Formula; Symmetry; System; lab value; Method; Remark; Electron effective mass m* [mₑ]
tetragonal SrHfO₃; I4/mcm, No. 140; uniaxially strained by +1.5% along [110], zero transverse strain; -; GLLB-SC; -; 0.68
trigonal Sr₂CdH₆; P3̄m1, No. 164; -; -; mBEEF; -; 0.37
CaNiBr6; R-3; -; -; HSE12s; doubtful; 2.31
trigonal KNaPH; P3m1, No. 156; uniaxial [112̄0] strain of +3%; -; DFT-PBEsol; -; 0.26
rhombohedral Cs₃RhF₆; R3̄, No. 148; -; -; DFT-PBEsol; doubtful; 2.16
monoclinic C₇Cl₅N; Pc, No. 7; -; -; r2SCAN+rVV10; -; 2.47
Ag4Cd2SiGeS8; Pm; -2% biaxial strain in the (001) plane; -; DFT (r2SCAN); -; 0.20
rhombohedral NiO; R3̄m, No. 166; -; -; PBEsol+U; -; 1.13
post-aragonite CaCO3; Pmmn; -; -; rSCAN; doubtful; 1.82
monoclinic KMgCuS₂; P2/c, No. 13; -; -; HLE16; -; 0.74
La2Si2O7; C2/m; -; -; MS1; -; 0.70
SrLa2HfO6; R-3; -; -; LAK; -; 0.62
trigonal BeS; P3̄m1, No. 164; -; -; DFT (LDA); -; 0.51
La2CdZnAs2O2; P-4m2; -; -; DFT-PBEsol; -; 0.24
triclinic C₁₂H₁₂N₂Te₂; P1̄, No. 2; under 8 GPa; -; HSE06+D3(BJ); -; 0.64
monoclinic C₂H₁₂Ga₂N₂; P2₁/c, No. 14; under 8 GPa; -; HSE06+D3(BJ); -; 1.19
trigonal In₇GaSe₄S₄; P3m1, No. 156; uniaxial [0001] strain of -0.75%; -; rev-vdW-DF2; -; 0.10
rhombohedral CaIn₂SrCl₆; R3, No. 146; -; -; AM05; -; 0.88
monoclinic SrMg₅Se₆; C2/m, No. 12; -; -; DFT (r2SCAN); -; 0.39
CSe2; P42/mnm; at 6 GPa; -; rev-vdW-DF2; -; 0.47
monoclinic C₁₂H₆N₂O₂S₂; P2₁/c, No. 14; under 2 GPa; -; HSE06+D3(BJ); doubtful; 1.97
rhombohedral Ba₃Nb₂O₈; R3̄m, No. 166; lattice parameters set to Sr₃Nb₂O₈ values; -; SG4; -; 0.71
orthorhombic KAgF₂; Pmma, No. 51; -; -; DFT (r2SCAN); -; 0.48
tetragonal Ga₂Te₅; I4/m, No. 87; uniaxial [100] strain of +2%; -; MS-PBEl; doubtful; 0.20
monoclinic C₃₀H₁₈; P2₁/c, No. 14; under 4 GPa; -; DFT (LDA); -; 1.54
trigonal SiC; P3m1, No. 156; uniaxial [11̄00] strain of -1%; unstrained SiC (phase not stated): electron mass = 0.6 m_e; mBJ; -; 0.39
orthorhombic Bi₂WO₆; Aea2, No. 41; -; -; DFT (r2SCAN); doubtful; 1.83
orthorhombic SrH₂F₄; Fddd, No. 70; -; -; DFT (LDA); -; 0.55
AgAlSiSe4; I-4; -; -; DFT (r2SCAN); -; 0.23
tetragonal ordered CdSe₀.₅Te₀.₅; P4̄m2, No. 115; -; -; r2SCAN+SOC; -; 0.08
monoclinic C₄H₉PO₄S; Pc, No. 7; uniaxial [001] strain of +3%; -; rVV10; doubtful; 2.13
Cd5ZnSTe5; Pmm2; -; -; WC; -; 0.06